First-principles data

We ran r2SCAN+rVV10 on monoclinic barium gold phosphide (Ba$_{3}$AuP) (space group P2$_{1}$/m) and found that its bare conduction-electron plasma energy E$_{p}$ is 1.55 eV, its smallest eigenvalue of the unscreened plasma frequency tensor is 1.36 eV, its ħω of the lowest plasmon is 8.42 eV, its solar absorptance α$_{s}$ (opaque) is 67 %, its visible light transmittance of a 10 nm film is 51 % and its width of the hyperbolic region is 0.00 eV.
We ran DFT-r2SCAN on monoclinic intermetallic LaPdAuSn$_{2}$ (space group P2$_{1}$/m) and found that its bare conduction-electron plasma energy E$_{p}$ is 4.27 eV, its smallest eigenvalue of the unscreened plasma frequency tensor is 3.72 eV, its ħω of the lowest plasmon is 12.21 eV, its −ε′/ε″ (633 nm) is 0.16, its solar absorptance α$_{s}$ (opaque) is 41 % and its visible light transmittance of a 10 nm film is 28 %.
We ran DFT-r2SCAN on cubic TbPt4In (space group F-43m, cubic) and found that its bare conduction-electron plasma energy E$_{p}$ is 3.68 eV, its ħω of the lowest plasmon is 13.08 eV, its solar absorptance α$_{s}$ (opaque) is 42 %, its visible light transmittance of a 10 nm film is 15 % and its mean imaginary part of the interband dielectric function from 800 to 2500 nm is 38.
We ran DFT-r2SCAN on orthorhombic barium nickel germanide (BaNi$_{5}$Ge$_{2}$) (space group Immm) and found that its bare conduction-electron plasma energy E$_{p}$ is 3.37 eV, its smallest eigenvalue of the unscreened plasma frequency tensor is 2.90 eV, its ħω of the lowest plasmon is 12.85 eV, its −ε′/ε″ (633 nm) is 0.36, its solar absorptance α$_{s}$ (opaque) is 40 % and its visible light transmittance of a 10 nm film is 29 %.
We ran DFT-r2SCAN on orthorhombic intermetallic CrRu$_{6}$Al$_{5}$ (space group Cmmm) and found that its bare conduction-electron plasma energy E$_{p}$ is 4.25 eV, its smallest eigenvalue of the unscreened plasma frequency tensor is 3.93 eV, its ħω of the lowest plasmon is 20.99 eV, its −ε′/ε″ (633 nm) is 0.20, its solar absorptance α$_{s}$ (opaque) is 41 % and its visible light transmittance of a 10 nm film is 21 %.
When La2YGaO (space group P4/mmm) is calculated with DFT-r2SCAN, the bare conduction-electron plasma energy E$_{p}$ is 3.82 eV, the ħω of the lowest plasmon is 8.48 eV, the −ε′/ε″ (633 nm) is 0.46, the solar absorptance α$_{s}$ (opaque) is 42 %, the visible light transmittance of a 10 nm film is 29 % and the width of the hyperbolic region is 0.00 eV.
When hexagonal intermetallic Ba$_{2}$Au$_{3}$Ga$_{6}$ (space group P$\bar{6}$2m) is calculated with DFT-r2SCAN, the bare conduction-electron plasma energy E$_{p}$ is 3.58 eV, the smallest eigenvalue of the unscreened plasma frequency tensor is 3.18 eV, the ħω of the lowest plasmon is 11.39 eV, the −ε′/ε″ (633 nm) is 0.35, the solar absorptance α$_{s}$ (opaque) is 37 % and the visible light transmittance of a 10 nm film is 30 %.
We ran DFT-r2SCAN on Ca3PdGe3 (space group Cmcm) and found that its bare conduction-electron plasma energy E$_{p}$ is 2.16 eV, its smallest eigenvalue of the unscreened plasma frequency tensor is 0.92 eV, its ħω of the lowest plasmon is 14.03 eV, its solar absorptance α$_{s}$ (opaque) is 50 %, its visible light transmittance of a 10 nm film is 29 % and its width of the hyperbolic region is 0.11 eV.
We ran DFT-r2SCAN on cubic intermetallic LaPd$_{4}$Au (space group F$\bar{4}$3m) and found that its bare conduction-electron plasma energy E$_{p}$ is 4.38 eV, its ħω of the lowest plasmon is 9.95 eV, its solar absorptance α$_{s}$ (opaque) is 43 %, its visible light transmittance of a 10 nm film is 21 % and its mean imaginary part of the interband dielectric function from 800 to 2500 nm is 27.
We ran DFT-r2SCAN on monoclinic intermetallic Ti$_{3}$NbMn (space group C2/m) and found that its bare conduction-electron plasma energy E$_{p}$ is 3.13 eV, its smallest eigenvalue of the unscreened plasma frequency tensor is 2.17 eV, its ħω of the lowest plasmon is 9.91 eV, its solar absorptance α$_{s}$ (opaque) is 38 %, its visible light transmittance of a 10 nm film is 15 % and its width of the hyperbolic region is 0.00 eV.
We ran DFT-r2SCAN on orthorhombic intermetallic Ca$_{2}$MgPd$_{2}$ (space group Immm) and found that its bare conduction-electron plasma energy E$_{p}$ is 5.12 eV, its smallest eigenvalue of the unscreened plasma frequency tensor is 4.57 eV, its ħω of the lowest plasmon is 7.44 eV, its −ε′/ε″ (633 nm) is 0.86, its solar absorptance α$_{s}$ (opaque) is 35 % and its visible light transmittance of a 10 nm film is 47 %.
We ran DFT-r2SCAN on tetragonal intermetallic CePa$_{8}$ (space group I4/mmm) and found that its bare conduction-electron plasma energy E$_{p}$ is 7.12 eV, its ħω of the lowest plasmon is 13.31 eV, its −ε′/ε″ (633 nm) is 0.41, its solar absorptance α$_{s}$ (opaque) is 25 %, its visible light transmittance of a 10 nm film is 9 % and its width of the hyperbolic region is 0.00 eV.
When orthorhombic intermetallic YMgPt$_{2}$Ga$_{4}$ (space group Amm2) is calculated with DFT-r2SCAN, the bare conduction-electron plasma energy E$_{p}$ is 4.92 eV, the smallest eigenvalue of the unscreened plasma frequency tensor is 4.41 eV, the ħω of the lowest plasmon is 14.67 eV, the −ε′/ε″ (633 nm) is 0.02, the solar absorptance α$_{s}$ (opaque) is 39 % and the visible light transmittance of a 10 nm film is 24 %.
When MoCrSi4 (space group P4/mmm) is calculated with DFT-r2SCAN, the bare conduction-electron plasma energy E$_{p}$ is 1.87 eV, the smallest eigenvalue of the unscreened plasma frequency tensor is 1.67 eV, the solar absorptance α$_{s}$ (opaque) is 55 %, the visible light transmittance of a 10 nm film is 25 %, the width of the hyperbolic region is 0.00 eV and the mean imaginary part of the interband dielectric function from 800 to 2500 nm is 6.3.
We ran DFT-r2SCAN on hexagonal intermetallic ScNi$_{2}$In (space group P6$_{3}$/mmc) and found that its bare conduction-electron plasma energy E$_{p}$ is 4.48 eV, its smallest eigenvalue of the unscreened plasma frequency tensor is 4.16 eV, its ħω of the lowest plasmon is 12.98 eV, its −ε′/ε″ (633 nm) is 0.33, its solar absorptance α$_{s}$ (opaque) is 41 % and its visible light transmittance of a 10 nm film is 40 %.
We ran DFT-r2SCAN on orthorhombic intermetallic Zr$_{3}$Pt (space group Cmcm) and found that its bare conduction-electron plasma energy E$_{p}$ is 2.78 eV, its smallest eigenvalue of the unscreened plasma frequency tensor is 2.38 eV, its ħω of the lowest plasmon is 14.51 eV, its −ε′/ε″ (633 nm) is 0.13, its solar absorptance α$_{s}$ (opaque) is 38 % and its visible light transmittance of a 10 nm film is 18 %.
We ran DFT-r2SCAN on RhPtAs (space group F-43m) and found that its bare conduction-electron plasma energy E$_{p}$ is 4.41 eV, its ħω of the lowest plasmon is 9.10 eV, its −ε′/ε″ (633 nm) is 0.08, its solar absorptance α$_{s}$ (opaque) is 46 %, its visible light transmittance of a 10 nm film is 30 % and its mean imaginary part of the interband dielectric function from 800 to 2500 nm is 27.
When tetragonal intermetallic ScNi$_{4}$Al$_{8}$ (space group I4/mmm) is calculated with DFT-r2SCAN, the bare conduction-electron plasma energy E$_{p}$ is 4.37 eV, the smallest eigenvalue of the unscreened plasma frequency tensor is 4.07 eV, the ħω of the lowest plasmon is 17.55 eV, the solar absorptance α$_{s}$ (opaque) is 41 %, the visible light transmittance of a 10 nm film is 25 % and the width of the hyperbolic region is 0.00 eV.
We ran DFT-r2SCAN on orthorhombic titanium zinc oxide (Ti$_{3}$ZnO) (space group Cmcm) and found that its bare conduction-electron plasma energy E$_{p}$ is 3.36 eV, its smallest eigenvalue of the unscreened plasma frequency tensor is 2.03 eV, its ħω of the lowest plasmon is 15.51 eV, its solar absorptance α$_{s}$ (opaque) is 44 %, its visible light transmittance of a 10 nm film is 22 % and its width of the hyperbolic region is 0.00 eV.
We ran r2SCAN+rVV10 on SrPd3Bi3 (space group P63/m) and found that its bare conduction-electron plasma energy E$_{p}$ is 3.05 eV, its smallest eigenvalue of the unscreened plasma frequency tensor is 2.53 eV, its ħω of the lowest plasmon is 10.96 eV, its −ε′/ε″ (633 nm) is 0.15, its solar absorptance α$_{s}$ (opaque) is 43 % and its visible light transmittance of a 10 nm film is 32 %.
When tetragonal palladium bismuth telluride (Pd$_{6}$BiTe) (space group P4/mmm) is calculated with DFT-r2SCAN, the bare conduction-electron plasma energy E$_{p}$ is 3.46 eV, the smallest eigenvalue of the unscreened plasma frequency tensor is 2.76 eV, the ħω of the lowest plasmon is 13.44 eV, the −ε′/ε″ (633 nm) is 0.19, the solar absorptance α$_{s}$ (opaque) is 39 % and the visible light transmittance of a 10 nm film is 18 %.
We ran DFT-r2SCAN on tetragonal intermetallic Y$_{4}$AgIn$_{3}$ (space group P4/mmm) and found that its bare conduction-electron plasma energy E$_{p}$ is 3.17 eV, its smallest eigenvalue of the unscreened plasma frequency tensor is 2.74 eV, its ħω of the lowest plasmon is 12.15 eV, its −ε′/ε″ (633 nm) is 0.06, its solar absorptance α$_{s}$ (opaque) is 43 % and its visible light transmittance of a 10 nm film is 22 %.
We ran DFT-r2SCAN on cubic titanium aluminum carbide (Ti$_{3}$AlC$_{4}$) (space group Pm$\bar{3}$m) and found that its bare conduction-electron plasma energy E$_{p}$ is 4.69 eV, its ħω of the lowest plasmon is 7.73 eV, its solar absorptance α$_{s}$ (opaque) is 45 %, its visible light transmittance of a 10 nm film is 30 % and its mean imaginary part of the interband dielectric function from 800 to 2500 nm is 29.
We ran DFT-r2SCAN on hexagonal intermetallic Ba$_{3}$In (space group P6$_{3}$/mmc) and found that its bare conduction-electron plasma energy E$_{p}$ is 1.82 eV, its smallest eigenvalue of the unscreened plasma frequency tensor is 1.44 eV, its ħω of the lowest plasmon is 8.16 eV, its −ε′/ε″ (633 nm) is 0.17, its solar absorptance α$_{s}$ (opaque) is 48 % and its visible light transmittance of a 10 nm film is 38 %.